{"compound": "an intermediate of the gas-phase ligand exchange MoO2Br2 + BH3 → MoH(O)2Br + BH2Br", "system": "singlet, whose only reacting bonds are the old Mo-Br and the new Mo-H, off the path", "method": "PBE0-D3(BJ)//ωB97X-D3(BJ)", "remark": "not checked against measurements", "enthalpy relative to the separated reactants at 298 K [kJ mol⁻¹]": -83.8}
{"compound": "cleavage of fluorine from surface-bound SiHF, with SiH and F both staying adsorbed, on Mo3Si(110) terminated by silicon", "method": "RPBE//rev-vdW-DF2", "activation energy from the adsorbed reactant [eV]": 0.71}
{"compound": "Ge-doped polar orthorhombic ZrO2 (Pca2₁) with Ge on 6.25% of cation sites", "system": "on a (001) polar-phase template at +2% epitaxial strain, in its own energetically favored orientation, one Zr30Ge2O64 quasirandom configuration", "method": "GGA-PBEsol", "remark": "not checked against measurements", "short lattice constant of the pseudocubic cell [Å]": 4.975, "b_pc (a_pc ≤ b_pc ≤ c_pc) [Å]": 5.133, "largest pseudocubic lattice parameter [Å]": 5.385}
{"compound": "clean Cu(111)", "system": "reaction C3H7Cl2Si* + H2O → C3H8Cl2Si + OH* at a full inhibitor layer of trichloro(propyl)silane (bound by Si(nPr)Cl3 → SiC3H7Cl2* + Cl*; 2.0 per nm²), 1.48 nm² of surface per supercell", "method": "r2SCAN+rVV10", "Bader partial charge on the reacting Si atom in the transition-state structure [e]": 2.25, "Bader partial charge on the reacting O atom in the transition-state structure [e]": -1.15, "Bader partial charge on the reacting H atom in the transition-state structure [e]": -0.03}
{"compound": "diamond (carbon)", "system": "pair made of As at a substitutional site and N at a substitutional site, charge-state-specific ground-state geometry", "method": "HSE06", "remark": "the pair may not be bound", "defect level E(+2/+1) − E_v, hydrostatic strain with ΔV/V₀ = -1.5% [eV]": 2.428, "defect level E(+2/+1) − E_v, hydrostatic strain with ΔV/V₀ = +1.5% [eV]": 2.283, "thermodynamic transition level +2/+1 above the valence band edge for -2% biaxial strain on (001), in the most stable defect orientation [eV]": 2.165, "thermodynamic transition level +2/+1 above the valence band edge for +2% biaxial strain on (001), in the most stable defect orientation [eV]": 1.832, "(+2/+1) charge transition level above the VBM at -1% strain under uniaxial stress along [110], most favorable defect orientation [eV]": 2.287, "(+2/+1) charge transition level above the VBM at +1% strain under uniaxial stress along [110], most favorable defect orientation [eV]": 2.141}
{"compound": "gaseous Al(NMe3)", "system": "name: (trimethylamine)aluminium", "method": "binary-encounter-Bethe (BEB) theory on Hartree-Fock orbitals with an ωB97M-V threshold", "remark": "not checked against measurements", "total electron-impact ionization cross section at 8 eV [Å²]": 3.23, "total electron-impact ionization cross section at 10 eV [Å²]": 4.82, "total electron-impact ionization cross section at 12 eV [Å²]": 6.06, "total electron-impact ionization cross section at 15 eV [Å²]": 7.50, "total electron-impact ionization cross section at 20 eV [Å²]": 10.1, "total electron-impact ionization cross section at 30 eV [Å²]": 13.6}
{"compound": "CH3N4⁺ = CH2N4 + H⁺ in aqueous solution", "system": "ligand, in any protonation state: tetrazolate", "method": "PBE0-D3(BJ)/SMD//B3LYP-D4 with no outer waters and a literature proton hydration energy", "remark": "the same calculation in ωB97M-V/SMD missed its lab check; the method's mean absolute error on like measurements is 3.8 log units", "acid dissociation constant (pKa) at 25 °C": -5.3}
{"compound": "zinc-blende indium phosphide", "space_group": "F-43m, cubic", "method": "PBEsol (partly with r2SCAN force constants) + Boltzmann transport (3- and 4-phonon and isotope scattering)", "remark": "only informally compared with measurements", "κ_ph at T = 200 K [W/(m·K)]": 95.1, "κ_ph at T = 300 K [W/(m·K)]": 51.1, "κ_ph at T = 400 K [W/(m·K)]": 33.3, "κ_ph at T = 600 K [W/(m·K)]": 18.0, "experiment": "thermal conductivity 68 W/(m K) (cubic, 300 K)"}
{"compound": "CH2 on an otherwise clean Rh(111) surface", "system": "not dissociated, surface concentration 1.01E14 cm-2", "method": "r2SCAN+rVV10", "remark": "at best metastable, as a reacted form is lower in r2SCAN+rVV10", "adsorbate net charge from Bader analysis [e]": -0.29, "adsorbate-induced work function change [eV]": -0.26, "magnitude of the net Hirshfeld spin moment on the adsorbate [Bohr magnetons]": 0.00}
{"compound": "amorphous oxide with a metal composition of In:Ga:Zn = 2:1:1", "system": "O atom (bonded to 3 In and 1 Zn; 3.36 Å from the defect) at an O vacancy (charge +2; the missing O was bonded to 3 In and 1 Zn; nearest metals In at 2.4 Å, Zn at 2.5 Å, In at 2.6 Å, In at 2.6 Å and In at 3.4 Å)", "method": "HSE06 on r2SCAN geometries", "remark": "such values missed their lab check; a learned potential made the glass", "¹⁷O quadrupole coupling C_Q (eQV_zz/h) [MHz]": -3.14}
{"compound": "gas-phase reaction RuF3 → RuF2 + F", "method": "a collision-limit estimate on ωB97M(2)//PBE0-D3(BJ)", "remark": "not checked against measurements; spin-orbit coupling is treated only roughly", "log10 of an upper bound on the high-pressure rate constant in s⁻¹ at 200 °C": -19.2, "log10 of an upper bound on the high-pressure rate constant in s⁻¹ at 300 °C": -13.1, "log10 of an upper bound on the high-pressure rate constant in s⁻¹ at 400 °C": -8.9}
{"compound": "Rh-site Cl at the coincidence interface of RhAl(110) on O-terminated α-quartz SiO₂(0001)", "system": "one solute atom per 1.25 nm², matched at 10:6 surface cells, rotated by 0°, SiO2 strained by 0.9% and -1.1%", "method": "GGA-PBEsol", "remark": "the same calculation in r2SCAN missed its lab check; an idealized interface, with no sites tried inside the SiO2; the partner has distorted; a lower, rearranged form isn't counted; the conductor would break within itself first; the fracture surfaces are metastable; the bare oxygen-rich face may have a lower form", "change in Griffith work of interfacial separation per solute atom (Rice-Wang, negative if embrittling), solute on the RhAl fracture surface [eV]": 0.67}
{"compound": "pristine (100) surface of TiN", "system": "reaction [C6H6N]* + MoOCl4 → Cl* + [C6H6N]MoOCl3 at a full inhibitor layer of aniline (bound by aniline → C6H6N* + ½ H2; 4.5 per nm²), 1.78 nm² slab cell, gas phase at 10 Pa", "method": "transition-state theory on r2SCAN+rVV10", "remark": "not checked against measurements; an unconfirmed saddle; other bonds change too; with estimated vibrations", "log k_b (base 10, backward reaction, s⁻¹) at 400 °C": 9.7, "log10 of the reactive uptake coefficient at 400 °C": 0.0}
{"compound": "hydroxylated m-HfO2(-111) with 2.3 terminal and 2.3 bridging OH groups per nm²", "system": "band of the Hf-O stretch of OH bonded to Hf (one mode per cell) at the reacting site after the step O-H* + HfI4 → O-HfI3* + HI, computational cell 1.3 nm² in area", "method": "rev-vdW-DF2", "remark": "not checked against measurements; the product may have lower forms", "absolute IR intensity A per cell (E-field perpendicular to the surface) [km/mol]": 16}
{"compound": "solid Sn(C10H18P2) (C10H18P2 has SMILES CC(C)(C)C1=PC(C(C)(C)C)=P1)", "system": "molecular crystal, space group C2/c, 2 formula units per primitive cell", "method": "rev-vdW-DF2", "ρ_calc [g/cm³]": 1.719, "lattice parameter (unique axis) [Å]": 5.976, "wavenumber of the softest optical mode at Γ [cm⁻¹]": 30}
{"compound": "a-InGaZnO4 (low density, 4.75 g/cc)", "system": "In atom (bonded to 4 O; to 5 O without the defect; 3.25 Å from the defect) at an O vacancy (charge +2; the missing O was bonded to 2 In and 1 Ga; nearest metals In at 2.2 Å, Ga at 2.3 Å, Zn at 2.8 Å and In at 3.3 Å)", "method": "r²SCAN", "remark": "not checked against measurements; a learned potential made the glass; includes a lasting rearrangement of the glass; without the cell's charged background, about 0.2 eV higher per unit of positive charge; with the core hole its sign may differ", "initial-state ΔBE(In 1s) vs. the In mean in the defect-free film [eV]": 0.51, "initial-state contribution to the In 1s binding energy shift, referenced to the same atom with no defect present [eV]": 0.25}